Computed values

r2SCAN on HSE06 geometries gives the N_O–F_i center in bixbyite In2O3 (Ia-3, no. 206) (charge -1, spin 1/2, about C1 symmetry, nucleus: N with 3 In at 2.13 to 2.19 Å, part of the defect and with the most spin) (remark: a lower, rearranged state exists; in a test radical the isotropic part was over 25% off the all-electron value) an isotropic hyperfine parameter A_iso of ¹⁴N of 49.8 MHz and a ¹⁴N anisotropic hyperfine constant b (A∥ = a + 2b) of 36.6 MHz. LAK on r2SCAN geometries gives an O atom (bonded to 2 In and 2 Zn; 3.50 Å from the defect) at an O vacancy (charge +2; the missing O was bonded to 1 In and 3 Zn; nearest metals Zn at 2.1 Å, In at 2.2 Å, Zn at 2.3 Å, Zn at 2.4 Å and In at 3.4 Å) in amorphous In-Zn oxide (In:Zn = 1:3) (remark: such values missed their lab check; a learned potential made the glass; includes a lasting rearrangement of the glass) a ¹⁷O C_Q of -2.25 MHz.